Computed values

## GeAsSe, Si_As center in a sheet, 1 out of 12
HISS results
remark: doubtful: the k-mesh, or the interpolation on it, may be too coarse
work function: 5.5 eV

## (110) MnAu8Cu2 surface [C2/m], 7.7 Å thin film
AM05 results
work function: 4.5 eV